| crystal | case | theory | remark | distance from the Ar atom to its nearest neighbour, Hf (charge +2) [Å] |
|---|---|---|---|---|
| hafnon (HfSiO4) | Ar in an interstitial position (Ar_i) | DD-RSH-CAM | the guest may have taken a host atom's site | 2.51 |